{"formula": "diamond-structure Si (Fd-3m) in which Ga replaces 0.781% of the atoms (N_Ga = 3.9×10²⁰ cm⁻³)", "case": "non-SOC calculation, ordered array of neutral impurities, host at its undoped r2SCAN lattice constants", "xc": "TASK on r²SCAN geometries", "remark": "not checked against measurements", "Fermi energy measured down from the top of the valence band in the dopant-free host with as many holes and a uniform neutralizing background [eV]": 0.187}
{"formula": "F-43m InAs host with germanium incorporated at 3.12% of the arsenic lattice positions (5.6×10²⁰ cm⁻³)", "case": "ordered doping with neutral centers, lattice parameters constrained to undoped r2SCAN+rVV10 values, excluding spin-orbit coupling", "xc": "LAK on r²SCAN geometries", "remark": "not checked against measurements", "Fermi energy measured down from the top of the valence band in the dopant-free host with as many holes and a uniform neutralizing background [eV]": 0.175}
{"formula": "3C-SiC (F-43m) with Al on 6.25% of the Si sites (3.0×10²¹ cm⁻³)", "case": "periodic array of neutral dopants, at the undoped r2SCAN lattice, no spin-orbit coupling", "xc": "TASK on r²SCAN geometries", "remark": "not checked against measurements", "depth of the Fermi level below the VBM [eV]": 0.224, "EC − EF [eV]": 2.220}
{"formula": "F-43m InAs host with zinc incorporated at 3.12% of the indium lattice positions (5.6×10²⁰ cm⁻³)", "case": "ordered doping with neutral centers, lattice parameters constrained to undoped r2SCAN+rVV10 values, excluding spin-orbit coupling", "xc": "HSE06 on r²SCAN geometries", "remark": "not checked against measurements", "EF depth below EV (undoped host in the RBA, same hole density p) [eV]": 0.190, "DOS(EF) of the pristine host under equivalent rigid-band hole doping [per eV per cm³]": 4.5e+21}
{"formula": "heavily boron-doped Si3Ge (P-4m2) with 12.5% germanium-site substitution (1.5×10²¹ cm⁻³)", "case": "non-SOC calculation, ordered alloy host at its undoped r2SCAN lattice constants, periodic neutral impurity array", "xc": "TASK on r²SCAN geometries", "remark": "not checked against measurements", "Fermi energy measured down from the top of the valence band in the dopant-free host with as many holes and a uniform neutralizing background [eV]": 0.478}
{"formula": "C-doped GaAs (F-43m, 6.25% of As sites substituted, 1.4×10²¹ cm⁻³)", "case": "non-SOC calculation, ordered array of neutral impurities, host at its undoped r2SCAN lattice constants", "xc": "LAK on r²SCAN geometries", "remark": "not checked against measurements", "EF depth below EV (undoped host in the RBA, same hole density p) [eV]": 0.342, "DOS(EF) of the pristine host under equivalent rigid-band hole doping [per eV per cm³]": 6.5e+21}
{"formula": "As-doped 2H-WS2 (P63/mmc) with 1.56% of S sites substituted (5.7×10²⁰ cm⁻³)", "case": "bulk layered compound, periodic impurities in the neutral charge state, lattice vectors from r2SCAN+rVV10 before doping, SOC off", "xc": "TASK on r²SCAN+rVV10 geometries", "remark": "not checked against measurements", "EF depth below EV (undoped host in the RBA, same hole density p) [eV]": 0.371, "DOS(EF) of the pristine host under equivalent rigid-band hole doping [per eV per cm³]": 2.5e+21}
{"formula": "Si3Ge (space group P-4m2) in which B replaces 1.56% of the Ge atoms (1.9×10²⁰ cm⁻³)", "case": "non-SOC calculation, ordered alloy host at its undoped r2SCAN lattice constants, periodic neutral impurity array", "xc": "LAK on r²SCAN geometries", "remark": "not checked against measurements", "depth of the Fermi level below the VBM [eV]": 0.118, "EC − EF [eV]": 1.046}
{"formula": "B-doped diamond (Fd-3m) with [B] = 2.8×10²¹ cm⁻³ (1.56 at.% on C sites)", "case": "non-SOC calculation, ordered array of neutral impurities, host at its undoped r2SCAN lattice constants", "xc": "HSE06 on r²SCAN geometries", "remark": "not checked against measurements", "Fermi energy measured down from the top of the valence band in the dopant-free host with as many holes and a uniform neutralizing background [eV]": 0.555}
{"formula": "SiGe (F-43m) with In on 0.926% of the Ge sites (2.2×10²⁰ cm⁻³)", "case": "ordered alloy, periodic array of neutral dopants, at the undoped r2SCAN lattice, no spin-orbit coupling", "xc": "DFT (r2SCAN)", "remark": "not checked against measurements", "Fermi energy measured down from the top of the valence band in the dopant-free host with as many holes and a uniform neutralizing background [eV]": 0.137}
{"formula": "Nb-doped 2H-WS2 (P63/mmc) with 3.12% of W sites substituted (5.7×10²⁰ cm⁻³)", "case": "bulk layered compound, periodic impurities in the neutral charge state, lattice vectors from r2SCAN+rVV10 before doping, SOC off", "xc": "r²SCAN on r²SCAN+rVV10 geometries", "remark": "not checked against measurements", "Fermi energy measured down from the top of the valence band in the dopant-free host with as many holes and a uniform neutralizing background [eV]": 0.356}
{"formula": "Si3Ge (space group P-4m2) in which Al replaces 1.56% of the Ge atoms (1.9×10²⁰ cm⁻³)", "case": "non-SOC calculation, ordered alloy host at its undoped r2SCAN lattice constants, periodic neutral impurity array", "xc": "DFT (r2SCAN)", "remark": "not checked against measurements", "depth of the Fermi level below the VBM [eV]": 0.116, "EC − EF [eV]": 0.647}